When GaSH (P-6m2) is calculated with HISS, the volume is 11.7 Å³/atom.